| compound | case | theory | remark | ²⁷Al isotropic hyperfine coupling constant [MHz] | axial part b of the aluminum-27 hyperfine interaction (A∥ = A_iso + 2b) [MHz] |
|---|---|---|---|---|---|
| corundum (Al2O3) | Be_Al defect, charge +2, spin 3/2, about C3 symmetry, nucleus: Al with 6 O at 1.83 to 2.00 Å, 1.9 Å from the atom with the most spin, mean of 3 alike | PBEsol on HSE06 geometries | the isotropic part lacks core polarization | -6.54 | 0.35 |